{"formula": "Ge(110), with one H on each top Ge atom, after replacing 8.8 H per nm² by Cl", "case": "reaction H(surface) + 1/2 Cl2(g) → Cl(surface) + 1/2 H2(g), 1.36 nm² cell", "xc": "RPBE//r2SCAN+rVV10", "remark": "r2SCAN+rVV10 missed its lab check on metals", "average reaction energy from zero to this coverage [eV]": -1.07}
{"formula": "As atom on the Si dangling-bond site, back-bonded to two Si and one O, near the HfO₂/Si(001) interface", "case": "distance from interface 1 0.5 Å, within Si, upper (001) face adjoining HfO₂", "xc": "HISS", "remark": "one site in one model; shallow levels aren't counted", "ground-state charge state in the p-type limit (EF at the Si VBM) [e]": 0.00, "stable charge state at the Si CBM [e]": -2}
{"formula": "Ir(111), with a quarter layer of O in fcc hollows (2×2)", "case": "band of the scissor of CH2 bonded to C and Ir (one mode per cell) at the reacting site after the step Ru(EtCp)2 → C14H17Ru* + H* (Ru(EtCp)2 dissociates at a C-H bond of an ethyl's CH3), 1.0 nm² cell", "xc": "r2SCAN+rVV10", "remark": "the product may have lower forms", "proportion of the band due to the named motion [%]": 74}
{"formula": "a-In-Ga-O (cation ratio In:Ga = 3:1)", "case": "In atom (bonded to 6 O at 2.14 to 2.27 Å), pristine structure from quench run 5", "xc": "LAK on r2SCAN geometries", "remark": "such values missed their lab check, which had only other elements; a learned potential made the glass", "C_Q (e²qQ/h) of ¹¹⁵In [MHz]": 126}